{"formula": "SrAgIn₂Ge", "sg": "#107", "xc": "r²SCAN+SOC", "formation energy per atom [eV atom⁻¹]": -0.42}
{"formula": "Li₂AgSn", "sg": "#225", "xc": "DFT-LDA", "formation energy per atom [eV atom⁻¹]": -0.36}
{"formula": "MgYScPd2", "sg": "I-4m2", "xc": "mBEEF", "remark": "doubtful: it includes the strain energy of another functional's geometry", "formation energy per atom [eV atom⁻¹]": -0.75}
{"formula": "TaIr₃", "sg": "#194", "xc": "GGA-PBEsol", "formation energy per atom [eV atom⁻¹]": -0.68}
{"formula": "Mg₂ZnCdSn₂O₈", "sg": "#44", "xc": "SevenNet-l3i5 (machine-learned potential)", "formation energy per atom [eV atom⁻¹]": -1.86}
{"formula": "Ta3MoC4", "sg": "Pmmm", "xc": "r²SCAN", "formation energy per atom [eV atom⁻¹]": -0.53}
{"formula": "CsKTe", "sg": "#166", "xc": "GGA-PBEsol", "formation energy per atom [eV atom⁻¹]": -1.01}
{"formula": "WTi₃CN", "sg": "#38", "xc": "HSE", "formation energy per atom [eV atom⁻¹]": -0.87}
{"formula": "BaNb₂F₆", "sg": "#162", "xc": "GGA-PBEsol", "formation energy per atom [eV atom⁻¹]": -2.80}
{"formula": "BaSr2Cu", "sg": "P4mm", "xc": "WC", "remark": "doubtful: it includes the strain energy of another functional's geometry", "formation energy per atom [eV atom⁻¹]": 0.05}
{"formula": "ZnSc4As4S", "sg": "R3m", "xc": "PET-OMat-S (machine-learned potential)", "formation energy per atom [eV atom⁻¹]": -0.83}
{"formula": "Rh3P2", "sg": "P-4m2", "xc": "DFT-LDA", "remark": "doubtful: it includes the strain energy of another functional's geometry", "formation energy per atom [eV atom⁻¹]": -0.73}
{"formula": "BaAuInGe2", "sg": "I4mm", "xc": "r²SCAN", "formation energy per atom [eV atom⁻¹]": -0.49}
{"formula": "chalcopyrite silver aluminium selenide", "sg": "#122", "xc": "vdW-DF-cx", "formation energy per atom [eV atom⁻¹]": -0.57}
{"formula": "LaNbO4", "sg": "I41/a", "xc": "DFT-LDA", "remark": "doubtful: it includes the strain energy of another functional's geometry", "formation energy per atom [eV atom⁻¹]": -3.48}
{"formula": "ZnSn₅", "sg": "#65", "xc": "DFT-LDA", "remark": "doubtful: it relaxed to a cell whose proportions differ from the given one's by over 8%", "formation energy per atom [eV atom⁻¹]": 0.17}
{"formula": "Zn₂Ge₂PAs₃", "sg": "#5", "xc": "HSE", "formation energy per atom [eV atom⁻¹]": -0.25}
{"formula": "Hf₄ZnCu", "sg": "#123", "xc": "SevenNet-0 (machine-learned potential)", "formation energy per atom [eV atom⁻¹]": -0.16}
{"formula": "Cd₇S₄Te₃", "sg": "#160", "xc": "GGA-PBEsol", "formation energy per atom [eV atom⁻¹]": -0.49}
{"formula": "Mg₃Y₄Al", "sg": "#123", "xc": "mBEEF", "formation energy per atom [eV atom⁻¹]": -0.23}
{"formula": "Nb₄B₂SnAs", "sg": "#187", "xc": "WC", "formation energy per atom [eV atom⁻¹]": -0.63}
{"formula": "CuAg2C3N3Se2S", "sg": "Cm", "xc": "GGA-PBEsol", "formation energy per atom [eV atom⁻¹]": 0.31}
{"formula": "SrMgIn2", "sg": "Fm-3m", "xc": "GGA-PBEsol", "formation energy per atom [eV atom⁻¹]": -0.32}
{"formula": "SrLuAgSe3", "sg": "Cmcm", "xc": "PET-OMAD-S (machine-learned potential)", "formation energy per atom [eV atom⁻¹]": -1.41}
{"formula": "Ag₂InAlSe₄", "sg": "#82", "xc": "AM05", "remark": "doubtful: it includes the strain energy of another functional's geometry", "formation energy per atom [eV atom⁻¹]": -0.46}
{"formula": "LuNi₄Sn", "sg": "#216", "xc": "r²SCAN+rVV10", "formation energy per atom [eV atom⁻¹]": -0.39}
{"formula": "K₂CaZnSTe₂", "sg": "#8", "xc": "GGA-PBEsol", "formation energy per atom [eV atom⁻¹]": -1.10}
{"formula": "Cu₂In₂SeSTe₂", "sg": "#5", "xc": "vdW-DF3-opt1", "formation energy per atom [eV atom⁻¹]": -0.32}
{"formula": "ordered Cs₀.₂₅K₀.₇₅Cl", "sg": "#65", "xc": "r²SCAN", "formation energy per atom [eV atom⁻¹]": -2.22}
{"formula": "Sn2SiGe3", "sg": "P3m1", "xc": "optPBE-vdW", "formation energy per atom [eV atom⁻¹]": 0.09}
{"formula": "HfMoN₂", "sg": "#51", "xc": "mBEEF", "remark": "doubtful: it includes the strain energy of another functional's geometry", "formation energy per atom [eV atom⁻¹]": -1.04}
{"formula": "SrZn₂P₄", "sg": "#139", "xc": "mBEEF", "remark": "doubtful: it includes the strain energy of another functional's geometry", "formation energy per atom [eV atom⁻¹]": -0.23}